DFT results

compound; symmetry; method; result; expt.
antarcticite (CaCl2·6H2O); -; r2SCAN+rVV10; energy offset between the first and second valence bands 0.00 eV; -
Chevrel-phase YMo6S8; -; DFT-r2SCAN; "modulus of rigidity (G) 46.5 GPa; Young's modulus E 120 GPa; negative ratio of transverse to axial strain 0.29; crystal density 5.60 g/cm3; bulk modulus B 90.3 GPa; universal anisotropy index A^U 1.3"; -
LaRhPdSb2; P4/nmm; DFT-r2SCAN; "reflectance at 450 nm 39 %; reflectance at 550 nm 42 %; reflectance at 633 nm 39 %; reflectance at 650 nm 40 %"; -
La2CoMnO6; P21/c; r2SCAN+U; "E_hull 0.0 meV per atom; crystal density 6.84 g/cm3"; -
Sr2YRuO6; Fm-3m; DFT-r2SCAN; "nearest-neighbour bond length d(Ru–O) 1.93 Å; nearest-neighbour bond length d(Y–O) 2.18 Å; nearest-neighbour bond length d(Sr–O) 2.91 Å"; -
BaGa4Se7; Pc; r2SCAN+rVV10; calculated energy band gap 2.12 eV; band gap 2.64 eV
Ag5SnSe6; C2/m; DFT-r2SCAN; mean atomic volume 21.8 Å^3/atom; -
YbH2; Pnma; r2SCAN shifted to the HSE06 gap; "refractive index along the a axis at 589 nm 3.89; n_b(589 nm) 3.88; refractive index along the c axis at 589 nm 4.15"; -
Mg4In2N; I41/amd; DFT-r2SCAN; "ε′(633 nm) 10; imaginary part of the relative permittivity at 633 nm 23"; -
NaMgP; P4/nmm; DFT-HSE06; calculated energy band gap 2.57 eV; -
B2 VRu; -; DFT-r2SCAN; mean atomic spin moment of vanadium including its induced spin density 0.79 Bohr magnetons; -
OsBr2F2; Cmmm; r2SCAN+rVV10; "hole effective mass along [001] 0.88 m_e; hole mass along the a-axis 1.6 m_e; b-axis hole mass m_h,b 1.9 m_e"; -